tetragonal Co3Ga [I4/mmm] by SOGGA => electronic density of states near the Fermi level (within about 0.4 eV) 1.203 states/eV per atom, spin polarization near EF -64.06 %, maximum local spin moment 1.667 μB
Bi2Si2O7 [C2/m], at 6 GPa by GGA-PBEsol => wavenumber of the lowest-lying optical phonon at the Brillouin zone centre (negative if imaginary) 60.46 cm-1, relative permittivity εr (electronic contribution, averaged over directions) 4.371, isotropically averaged refractive index n(λ → ∞) 2.091